SnVCl6 (space group P-31c) | r²SCAN+U+rVV10 | m_e*: 1.10 m_0
Na4O8Sc3V (space group R-3m, rhombohedral) | r²SCAN+U | m_e*: 6.10 m_0
Ba2InSbTe5 (space group Pnma) | r²SCAN+rVV10 | m_e*: 0.23 m_0
CsPuGeS3 (space group P21/m) | r²SCAN+rVV10 | m_e*: 0.56 m_0
C8H12N6O3 (space group P-1, triclinic) | r²SCAN+rVV10 | m_e*: 3.90 m_0
La2CuSbS5 (space group Cmc21) | r²SCAN | m_e*: 0.65 m_0
Br6MgPb2 (space group C2/m, monoclinic) | r²SCAN+rVV10 | m_e*: 0.63 m_0
ClOPa (space group C2/m, monoclinic) | r²SCAN+rVV10 | m_e*: 3.30 m_0
Rb2AsH (space group Cmcm) | r²SCAN+rVV10 | m_e*: 0.30 m_0
As2Mg2NaRb (space group P4mm, tetragonal) | r²SCAN+rVV10 | m_e*: 0.18 m_0
CoCs2I5 (space group I4mm, tetragonal) | r²SCAN+U+rVV10 | m_e*: 1.10 m_0
CdCu2S3SeSi (space group Cm, monoclinic) | r²SCAN | m_e*: 0.21 m_0